Computed values

Crystal  Space group  Case  Theory  Remark  Result
cubic Laves phase uranium dialuminide  -  ε_[001] = +3%, uniaxial  PBEsol+SOC  -  total magnetic moment per atom 0.7 Bohr magnetons per atom
thortveitite (scandium disilicate)  -  at 7.5 GPa  HSE06 hybrid DFT  -  me* 1.71 mₑ
PbHgS2  P3m1  -  WC  -  C33 89.76 GPa; C44 8.52 GPa; ν_VRH 0.387; polycrystalline longitudinal sound velocity 3.121 km s⁻¹; isotropic aggregate VS 1.343 km s⁻¹; Debye temperature (elastic) 151.7 K
C6N6Na2Pt  P-31m  -  DFT (PBEsol)  -  C33 37.96 GPa; C44 16.47 GPa; ν_VRH 0.304; polycrystalline longitudinal sound velocity 3.535 km s⁻¹; isotropic aggregate VS 1.874 km s⁻¹; Debye temperature (elastic) 242.1 K
Pb2SeTe  R-3m  -  GFN1-xTB (tight binding)  -  average volume per atom 28 Å^3/atom
CCuNO  Cm  ε_[010] = +2.4%, uniaxial  HSE06 hybrid DFT  -  me* 1.33 mₑ
Ca2MnO6Sb  C2/m  -  r2SCAN meta-GGA  not the ground state  total magnetic moment per atom 0.4 Bohr magnetons per atom
Al4Co5Mo2Ni  I4/mmm  -  WC  -  calculated band gap Eg 0.0 eV
Au5Pt3  Cmmm  -  PET-MAD-S 1.6 (machine-learned potential)  doubtful: it relaxed to a cell whose proportions differ from the given one's by over 8%  ΔEf 0.1 eV per atom
S3Y8  R-3m  -  SevenNet-0 (machine-learned potential)  without LO-TO splitting  top zone-centre optical mode 285 cm-1
Cu4As6N12O  I-43m  at 6 GPa  DFT (PBEsol)  -  density of electronic states g(E) within roughly 0.4 eV on either side of the Fermi level 0.541 states/eV per atom; spin polarization P close to the Fermi level -10.72 %; largest local spin magnetic moment μ_spin 0.194 Bohr magnetons
CdCu2GeSe2Te2  C2  -  GAM  -  average volume per atom 28 Å^3/atom